LAK on r2SCAN geometries gives an In atom (bonded to 6 O; 2.59 Å from the defect) at interstitial H (charge -1; as a hydroxyl; nearest metals In at 2.6 Å, In at 2.7 Å, Ga at 2.8 Å, In at 2.8 Å and In at 3.0 Å) in melt-quenched amorphous InGaZnO4 (quench rate 270 K/ps) (remark: such values missed their lab check, which had only other elements; a learned potential made the glass; metals trap two of the electrons, and in HSE06 such forms are almost never as stable as charge +1; includes a lasting rearrangement of the glass) a ¹¹⁵In quadrupole coupling C_Q (eQV_zz/h) of -182 MHz.
HSE06 on r2SCAN geometries predicts that an In atom (bonded to 5 O at 2.12 to 2.16 Å) (the higher in coupling of 2 such) in a-InGaZnO (In:Ga:Zn = 4:2:3) (melt-quench model no. 6, without defects) (remark: such values missed their lab check, which had only other elements; a learned potential made the glass) has a ¹¹⁵In quadrupole coupling C_Q (eQV_zz/h) of 267 MHz.
LAK on r2SCAN geometries gives an In atom (bonded to 6 O; 3.83 Å from the defect) at interstitial H (charge -1; as H on metal; nearest metals Zn at 1.7 Å, Zn at 1.8 Å, Zn at 2.7 Å, Zn at 3.1 Å and Zn at 3.2 Å) in a-InGaZnO (In:Ga:Zn = 5:1:6) (remark: such values missed their lab check, which had only other elements; a learned potential made the glass; usually not the lowest form at this charge) a ¹¹⁵In quadrupole coupling C_Q (eQV_zz/h) of 195 MHz.
LAK on r2SCAN geometries gives an In atom (bonded to 5 O; 3.64 Å from the defect) at interstitial H (charge -1; as H on metal; nearest metals In at 1.8 Å, In at 1.9 Å, In at 3.2 Å, In at 3.3 Å and In at 3.4 Å) in non-crystalline In2O3 (remark: such values missed their lab check, which had only other elements; a learned potential made the glass; usually not the lowest form at this charge; includes a lasting rearrangement of the glass) a ¹¹⁵In quadrupole coupling C_Q (eQV_zz/h) of -93 MHz.